DFT results

* Mg2Sc2S3Te2 [P-3m1]: DFT-LDA formation energy -1.32 eV/atom
* K2PbCl4 [C2/m, monoclinic], -0.8% biaxial strain in the (001) plane: HSE06 hybrid DFT calculated smallest direct gap 4.553 eV, energy relative to the unstrained cell 0.486 meV/atom, mean in-plane stress, positive in tension -0.221 GPa